Computed values

DFT-r2SCAN run on BAs [F-43m, cubic], 30° Shockley partial dislocation, Burgers vector 1/6⟨112⟩, line along ⟨110⟩, glide plane (111), core structure: shuffle set, without the glide set's core column, dipole array with cores 16 Å apart (remark: not checked against measurements) finished: smallest B-As bond distance at the As core of the dislocation = 2.02 angstrom, d_max(B–As) at the As core = 2.14 angstrom